At the DD-r2SCAN level, the vacancy–Ti complex (V_O–Ti_Hf) in monoclinic HfO2 (P2_1/c, #14) (3-fold Hf-coordinated O site, mean distance 2.08 Å, total magnetic moment 0 μB for q = +2 and 1 μB for q = +1) (remark: such barriers missed their lab check, and real ones can be far lower) shows an Eb (Marcus), electron capture, q = +2 of 1.01 eV.
At the rev-vdW-DF2 level, the band of the symmetric N-H stretch of weakly hydrogen-bonded NH2 bonded to Si (2 modes per cell) at the reacting site after the step N-H* + HfI4 → N-HfI3* + HI on β-Si3N4(0001) surface terminated with 6.0 NH2 and 6.0 NH per nm² (lateral cell size 1.5 nm²) (remark: such values missed their lab check in r2SCAN+rVV10; the product may have lower forms) shows an intensity-weighted mean harmonic frequency of 3338 1/cm.
According to binary-encounter-Bethe (BEB) theory on G0W0 levels//ωB97X-D3(BJ), gaseous InBr3(PMe3) (name: tribromo(trimethylphosphine)indium) (remark: not checked against measurements) has a total EI cross section (70 eV) of 30.0 Å², a total EI cross section (100 eV) of 28.4 Å², a total EI cross section (200 eV) of 21.9 Å², a total EI cross section (500 eV) of 12.6 Å² and a total EI cross section (1000 eV) of 7.58 Å².
According to r2SCAN ΔSCF, an N atom (bonded to 5 Ta at 2.11 to 2.34 Å and 1 Hf at 2.51 Å; 3.0 Å from the defect's centre; 0.4 Å outside the electrode's outer plane) at H on O's site (1.9 Å into the amorphous HfO2 from the electrode's outer plane) in a stack of TaN(001)/a-HfO2/TaN(001) (+4.8 O/nm²) (remark: atoms' shifts narrowly missed their lab check; one small model of the interface; the stack has a lower, rebuilt form; includes a wider rearrangement of the stack; atoms move off their sites) has a change in the same atom's N 1s binding energy on introducing the defect of 0.60 eV.
According to DD-r2SCAN, a Pd substitutional in cubic diamond (C) (lowest-energy configuration for each charge state) (remark: the spin is unsure) has a donor level (+/0) above Ev of 2.37 eV, a shift per unit pressure of the (+1/0) defect level measured from the valence band edge, ET − EV of 4 meV/GPa and a linear pressure coefficient of E_CBM − ε(+1/0) of 1 meV/GPa.
At the DFT (r2SCAN) level, an O atom (bonded to 1 In and 4 Zn; 3.89 Å from the defect) at an O vacancy (charge 0; the missing O was bonded to 2 In and 2 Zn; nearest metals Zn at 1.4 Å, In at 1.8 Å, Zn at 1.9 Å, In at 2.5 Å and In at 3.5 Å) in a-InGaZnO (In:Ga:Zn = 2:1:3) (remark: such values missed their lab check; a learned potential made the glass) shows a ¹⁷O NMR quadrupolar coupling parameter C_Q of 1.73 MHz and an electric field gradient asymmetry parameter of 0.85.
According to ωB97M-V//r2SCAN+rVV10, the reaction Al(acac)2* + F* + Sn(acac)2(g) → Al(acac)3* + SnF(acac)(g) at a top Al atom (originally bonded to 6 F) on α-AlF3(01-12), six-coordinated site (lateral cell area of 1.92 nm²) (remark: not checked against measurements; a state may be metastable; crowded by its periodic images) has a ligand uptake energy (negative = exothermic) of 0.64 eV.
At the transition-state theory with Eckart tunneling on ωB97M-V//ωB97X-D3(BJ) level, the gas-phase ligand-exchange reaction Mo(CH2CHCH2)4 + Si2H6 → MoH(CH2CHCH2)3 + CH2CHCH2SiH2SiH3 (remark: not checked against measurements; part of the path wasn't followed, so the barrier may be higher) shows a common logarithm of the limiting high-pressure reaction probability per collision at 100 °C of -22.6, a common logarithm of the limiting high-pressure reaction probability per collision at 200 °C of -18.8, a common logarithm of the limiting high-pressure reaction probability per collision at 300 °C of -16.4 and a common logarithm of the limiting high-pressure reaction probability per collision at 400 °C of -14.7.
According to r2SCAN ΔSCF on r2SCAN+rVV10 geometries, a C atom (bonded to 3 H and Al; C-Al 1.97 Å) of intact adsorbed AlMe3 on AlN(10-10), with one NH2 on each top Al and one H on each top N (coverage 1.08 per nm²) (remark: its lab check passed, but had no case like this) has a C 1s BE (vs. E_vac of the adsorbate-free surface, one-point calibration to experiment) of 287.04 eV.
At the ωB97M-V/C-PCM//B3LYP-D4 with no outer waters and a literature proton hydration energy level, aqueous-phase dissociation according to [Bi(C4H4O6)(H2O)5]⁺ ⇄ H⁺ + [Bi(C4H3O6)(H2O)3] + 2 H2O (ligand, in any protonation state: L-tartrate) (remark: the same calculation in ωB97M-V/SMD missed its lab check) shows a pKa value at 25 °C of -3.0.
At the LAK on r2SCAN geometries level, an O atom (bonded to 3 Ga; 2.72 Å from the defect) at an O vacancy holding two H (charge 0; as two H on metals; the missing O was bonded to 3 Ga; nearest metals Ga at 1.8 Å, Ga at 1.9 Å, Ga at 2.0 Å, Ga at 2.8 Å and Ga at 3.2 Å) in Ga2O3 in the amorphous state (remark: such values missed their lab check; a learned potential made the glass) shows a ¹⁷O NMR quadrupolar coupling parameter C_Q of 3.01 MHz.
According to r2SCAN+rVV10, the reaction NH3(g) → NH2* + H* (dissociative adsorption; NH2 goes to the Ga atom and H to the As atom) at two bonded surface atoms (bare Ga and bare As) on clean GaAs (110) (1.35 nm² slab cell) has a length of the newly formed N-Ga bond in the product of 1.85 Å and a length of the newly formed H-As bond in the product of 1.51 Å.
According to DFT (r2SCAN), the 11 non-hydroxyl O atoms (those within 4 Å of the defect) at interstitial H (charge -1; as a hydroxyl; nearest metals Ga at 2.5 Å, Ga at 2.6 Å, Zn at 2.6 Å, Zn at 2.9 Å and Zn at 3.4 Å) in amorphous Ga-Zn oxide (Ga:Zn = 1:1) (remark: not checked against measurements; a learned potential made the glass; metals trap two of the electrons; includes a lasting rearrangement of the glass; without the cell's charged background, about 0.2 eV higher per unit of positive charge) has an initial-state contribution to the mean oxygen 1s binding-energy shift from the same atoms in the absence of the defect of 0.02 eV.
According to r2SCAN on r2SCAN+rVV10 geometries, the reaction Ga-O + NH3 → Ga-NH2 + H-O of one molecule with one Ga-O bond in InGaZnO4 in the amorphous state (for one 2 Å Ga–O bond chosen for a low-energy transition state, attacked Ga bonded to 5 O, leaving O bonded to 2 Ga and 2 In at 93°, 100° and 121° to that bond) (remark: the same calculation in r2SCAN+rVV10 missed its lab check on reaction energies; a learned potential made the glass; other bonds change too; the search is unsure in glasses with a metal; the attacked bond doesn't fully break) has a reaction energy relative to the gas-phase molecule and the pristine glass (negative = exothermic) of 0.47 eV.
At the ωB97M-V/SMD//B3LYP-D4 level, the 2nd TS for Si-O cleavage with HF2⁻(aq) as the etching species and the Si(OSiH3)F2-OSiH3 cluster standing in for SiO2 (2 further explicit waters, etchant at 1 mol/L, associative path; at this point: Si-F forms and H transfer) shows a Wiberg bond order between the central Si and the leaving O of 0.61, an IAO atomic charge at the Si centre of 1.95 e, a leaving-oxygen IAO charge of -1.04 e and a Si-F Wiberg bond order (forming bond) of 0.22.
At the r2SCAN on HSE06 geometries level, the vacancy–F complex (V_O–F_O) in hafnon (HfSiO4) (charge -2, spin 1/2, about Cs symmetry, nucleus: O with 1 Si at 1.62 Å and 2 Hf at 2.11 to 2.25 Å, 3.91 Å from the atom with the most spin, mean of 2 alike) (remark: the sign means little, as η is near 1) shows a CQ(¹⁷O) of 2.36 MHz.